According to r2SCAN+rVV10, Cl6Na2PuTl in R3, no. 146 has a volume of 28.2 Å³/atom.

At the r2SCAN level, C3Mo2Y2 in C2/m, no. 12 shows a volume of 14.8 Å³/atom.

At the r2SCAN+U level, BaCrF6Rb in Imma, no. 74 shows a volume of 18.0 Å³/atom.

At the r2SCAN level, Mo2GaC in P-6m2 shows a volume of 13.0 Å³/atom.

According to r2SCAN+U, TlMnF6 in P-1 has a volume of 13.9 Å³/atom.

According to r2SCAN, Pt3ZnB in C2/m has a volume of 14.1 Å³/atom.

At the r2SCAN level, PtSb5Ti10 in I422, no. 97 shows a volume of 18.1 Å³/atom.

According to r2SCAN, HfIrMnRh in F-43m, no. 216 has a volume of 15.8 Å³/atom.

According to r2SCAN, Al3CoGe2Ti3 in P-62m, no. 189 has a volume of 15.1 Å³/atom.

At the r2SCAN level, Y2PdPtIn4 in Amm2 shows a volume of 22.0 Å³/atom.

According to r2SCAN+U, Br5LiPu in C2/c, no. 15 has a volume of 36.1 Å³/atom.

According to r2SCAN+rVV10, Cl4HgPb in C2/c, no. 15 has a volume of 27.1 Å³/atom.

According to r2SCAN, InS6Ta3 in P6_3/mcm, no. 193 has a volume of 23.0 Å³/atom.

According to r2SCAN, C4NiTi6 in Cmcm, no. 63 has a volume of 11.6 Å³/atom.

According to r2SCAN, Ti3TaIn2C2 in P3m1 has a volume of 15.1 Å³/atom.

At the r2SCAN+U level, ordered CeI1.5Cl1.5 in P-6, no. 174 shows a volume of 32.1 Å³/atom.